{"compound": "(010) monoclinic PtPdCu2 surface", "space_group": "C2/m, No. 12", "system": "t_film = 4.1 Å", "method": "GGA-PBE", "density of states within about 0.2 eV of the Fermi level [states/eV per atom]": 1.108}
{"compound": "(11-20) hexagonal TaSiC2 surface", "space_group": "P63mc, No. 186", "system": "t_film = 4.8 Å", "method": "GGA-PBE", "density of states within about 0.2 eV of the Fermi level [states/eV per atom]": 0.437}
{"compound": "rhombohedral ZrVC2", "space_group": "R-3m, No. 166", "method": "DFT-LDA", "density of states within about 0.2 eV of the Fermi level [states/eV per atom]": 0.451, "mean Fermi velocity [10⁵ m/s]": 3.944}
{"compound": "(11-20) trigonal PtCu2 surface", "space_group": "P-3m1, No. 164", "system": "t_film = 6.7 Å", "method": "BLYP", "density of states within about 0.2 eV of the Fermi level [states/eV per atom]": 0.609}
{"compound": "trigonal CrMo3C2N2", "space_group": "P-3m1, No. 164", "method": "GGA-PBEsol", "remark": "doubtful", "density of states within about 0.2 eV of the Fermi level [states/eV per atom]": 0.397, "shear modulus (Hill average) [GPa]": 267.2, "Young's modulus (Hill average) [GPa]": 649.1, "elastic constant C11 [GPa]": 675.7, "elastic constant C12 [GPa]": 188.3, "elastic constant C13 [GPa]": 213.9}
{"compound": "trigonal TiMoN2", "space_group": "P-3m1, No. 164", "method": "DFT-LDA", "density of states within about 0.2 eV of the Fermi level [states/eV per atom]": 0.260}
{"compound": "hcp Sc", "space_group": "P63/mmc", "system": "(10-10) surface, 8.6 Å film", "method": "GGA-PBEsol", "density of states within about 0.2 eV of the Fermi level [states/eV per atom]": 2.033}
{"compound": "YMnAs2", "space_group": "P4/nmm", "method": "RPBE", "density of states within about 0.2 eV of the Fermi level [states/eV per atom]": 0.456, "spin polarisation near the Fermi level [%]": 2.87, "largest spin moment on one atom [μB]": 2.072}